Calculated properties

- trigonal Pb3SSe2 (P-3m1, No. 164): r2SCAN unit cell dimension a 4.321 angstrom, c 10.58 angstrom, mass density 7.878 g/cm^3, avg. NN distance rNN 3.043 angstrom, min. internuclear distance 3.005 angstrom
- monoclinic CdAg2GeSe2Te2 (C2, No. 5): r2SCAN unit cell dimension a 13.75 angstrom, unit-cell edge length b 6.138 angstrom, c 6.110 angstrom
- trigonal Al3PSb2 (P3m1, No. 156): r2SCAN unit cell dimension a 4.201 angstrom, c 20.65 angstrom
- rhombohedral Al3InP3Sb (R3m, No. 160): r2SCAN unit cell dimension a 4.067 angstrom, c 40.01 angstrom
- tetragonal Ni12PtFe2Mn (I4/mmm, No. 139): r2SCAN unit cell dimension a 5.040 angstrom, c 14.13 angstrom
- tetragonal IrHfCa (P4/nmm, No. 129), Ti_Hf center, 1-in-8 replacement: r2SCAN unit cell dimension a 4.472 angstrom, c 7.242 angstrom, average distance from the impurity site to the 4 nearest atoms 2.565 angstrom, relative variation of the volume per atom -1.134 %
- tetragonal CuNi2Pt4Co (P4mm, No. 99), Pd_Ni center (site 2 of 2), dopant: Pd, 5.56%: PBEsol unit cell dimension a 2.689 angstrom, c 14.44 angstrom, average distance from the impurity site to the 12 nearest atoms 2.672 angstrom, relative variation of the volume per atom 0.490 %
- tetragonal Ga3In4N7 (I-4m2, No. 119), C_N center (site 1 of 4), dopant: C, 7.14%: r2SCAN unit cell dimension a 3.364 angstrom, c 34.06 angstrom, average distance from the impurity site to the 4 nearest atoms 2.088 angstrom, relative variation of the volume per atom 0.726 %
- Ba8AuN2 (C2/m), Sr substituting for Ba (6-fold site), 6.25% Sr: r2SCAN unit cell dimension a 16.37 angstrom, unit-cell edge length b 9.795 angstrom, c 7.437 angstrom, avg. dopant–NN distance 2.375 angstrom, relative variation of the volume per atom -1.562 %
- rhombohedral Co2Fe4Mn (R3m, No. 160): r2SCAN unit cell dimension a 2.574 angstrom, c 43.98 angstrom
- AlNb2C MAX phase (P6_3/mmc, No. 194), Cr_Nb center, 1-in-16 replacement: r2SCAN unit cell dimension a 3.095 angstrom, c 13.84 angstrom, average distance from the impurity site to the 3 nearest atoms 2.037 angstrom, relative variation of the volume per atom -1.386 %
- monoclinic Rh2Au2Sr3Ge4 (C2/m, No. 12), Ir_Rh center, 1-in-6 replacement: r2SCAN unit cell dimension a 6.122 angstrom, unit-cell edge length b 25.67 angstrom, c 4.309 angstrom, average distance from the impurity site to the 4 nearest atoms 2.486 angstrom, relative variation of the volume per atom -0.062 %
- orthorhombic Ge3Si6C (Imm2, No. 44): r2SCAN unit cell dimension a 3.732 angstrom, unit-cell edge length b 3.738 angstrom, c 26.57 angstrom
- tetragonal In2NiPd9 (P4/mmm, No. 123), Fe_Pd center (site 3 of 4), 1-in-18 replacement: PBEsol unit cell dimension a 3.963 angstrom, c 11.37 angstrom, average distance from the impurity site to the 12 nearest atoms 2.753 angstrom, relative variation of the volume per atom -0.457 %
- 1T-HfTe2 (P-3m1, No. 164), Ni_Hf center, 1-in-9 replacement: r²SCAN+rVV10 unit cell dimension a 3.949 angstrom, c 6.754 angstrom, average distance from the impurity site to the 6 nearest atoms 2.684 angstrom, relative variation of the volume per atom -1.345 %
- orthorhombic SnHgCu2S2Te2 (Fmm2, No. 42), Cd_Hg center, 1-in-4 replacement: r2SCAN unit cell dimension a 8.372 angstrom, unit-cell edge length b 8.389 angstrom, c 11.66 angstrom, average distance from the impurity site to the 4 nearest atoms 2.703 angstrom, relative variation of the volume per atom -0.172 %